First-principles data

Within DFT-r2SCAN, SrY4Si3O13 (P2_1/m, #11) is found to have a density of 4.56 g/cm³, an energy above competing phases of 7 meV/atom and a cohesive energy of 6.86 eV/atom.

Sr2La2Bi3 (I2_13, #199) was studied in r²SCAN+rVV10, where its density equals 7.23 g/cm³, its energy above competing phases equals 30 meV/atom, its cohesive energy equals 4.01 eV/atom and its states at Fermi level equals 0.54 per eV per atom.

AgHF2 (Amm2, #38) was studied in DFT-r2SCAN, where its density equals 4.71 g/cm³ and its cohesive energy equals 3.13 eV/atom.

LiTl2In3F12 (C2, #5) was studied in r²SCAN+rVV10, where its density equals 5.14 g/cm³ and its cohesive energy equals 4.04 eV/atom.

LaTaO4 (I4_1/a, #88) was studied in DFT-r2SCAN, where its density equals 7.51 g/cm³, its energy above competing phases equals 13 meV/atom and its cohesive energy equals 7.38 eV/atom.

Within rev-vdW-DF2, TaSe3 (P2_1/m, #11) is found to have a density of 8.11 g/cm³, an energy above competing phases of 36 meV/atom and a states at Fermi level of 0.26 per eV per atom.

Within r²SCAN+U, layered perovskite Sr2VO4 is found to have a density of 5.16 g/cm³ and an energy above competing phases of -10 meV/atom.

Within DFT-HSE06, DyAgS2 (R-3m, #166) is found to have a density of 5.13 g/cm³ and an energy above competing phases of 16 meV/atom.

Zr3Ir4 (R-3, #148) was studied in DFT-r2SCAN, where its density equals 14.25 g/cm³, its energy above competing phases equals 75 meV/atom, its cohesive energy equals 7.36 eV/atom and its states at Fermi level equals 0.65 per eV per atom.

In experiments on Ca3N2 (α, Ia-3), the density is 2.67 g/cm³ (X-ray). Ca3N2 (P-3m1, #164) was studied in DFT-r2SCAN, where its density equals 2.88 g/cm³ and its cohesive energy equals 4.04 eV/atom.

Within DFT-r2SCAN, Y3ScO6 (Ibca) is found to have a density of 4.78 g/cm³, an energy above competing phases of 32 meV/atom and a cohesive energy of 7.18 eV/atom.

Within DFT-r2SCAN, RhCdSn (Fddd, #70) is found to have a density of 9.39 g/cm³, an energy above competing phases of 12 meV/atom, a cohesive energy of 3.58 eV/atom and a states at Fermi level of 0.34 per eV per atom.